## Hf2NbRh5 (Pbam, no. 55)
DFT (r2SCAN) results
⟨V_Bader⟩(Hf): 12.3 Å³
⟨V_Bader⟩(Nb): 12.5 Å³
⟨V_Bader⟩(Rh): 18.0 Å³

## AcAgF4 (P4/mmm, no. 123)
DFT (r2SCAN) results
CBM effective mass: 0.52 m0

## Cs4ICl3 (Cmmm, no. 65)
r2SCAN+rVV10 results
DOS effective mass md* of the conduction band: 0.40 m0
300 K effective density of conduction-band states NC: 6.3e+18 cm^-3
CB1–CB2 separation: 0.24 eV
effective mass of a hole (m*h): 3.6 m0
density of states effective mass of holes: 5.6 m0
effective valence band density of states (300 K): 3.3e+20 cm^-3

## RaLa2CoS5 (I4/mcm, no. 140)
DFT (r2SCAN) results
energy separation to the next valence band of the same spin: 0.09 eV